{"formula": "K2MgH3F", "sg": "Immm", "case": "+1% biaxial strain in the (001) plane", "xc": "DFT-r2SCAN", "longest K bond length in the first coordination shell [Å]": 2.873, "lattice strain perpendicular to the (001) planes [%]": -0.615}